DFT results

yttrium nickel platinum germanide Y2Ni3PtGe4 [No. 115] / r²SCAN / electrons per atom (filled shells, Ge 4s): 1.4 / band centre from the Fermi level (filled shells, Ge 4s): -9.42 eV / electrons per atom (filled shells, Ge 4p): 3.0 / band centre from the Fermi level (filled shells, Ge 4p): -3.79 eV
Ni-Pd compound NiPd5 [No. 65] / r²SCAN / electrons per atom (filled shells, Ni 3d): 8.6 / band centre from the Fermi level (filled shells, Ni 3d): -2.08 eV / electrons per atom (filled shells, Pd 4d): 9.3 / band centre from the Fermi level (filled shells, Pd 4d): -2.75 eV
lutetium cobalt oxide Lu2Co2O7 [No. 88] / r²SCAN+U / electrons per atom (filled shells, O 2p): 4.9 / band centre from the valence band top (filled shells, O 2p): -2.73 eV
C6H2O2Cl4·3H2O [No. 2] / r²SCAN+rVV10 / electrons per atom (filled shells, C 2p): 2.4 / band centre from the valence band top (filled shells, C 2p): -5.94 eV / electrons per atom (filled shells, H 1s): 0.4 / band centre from the valence band top (filled shells, H 1s): -8.25 eV / electrons per atom (filled shells, O 2p): 4.9 / band centre from the valence band top (filled shells, O 2p): -5.20 eV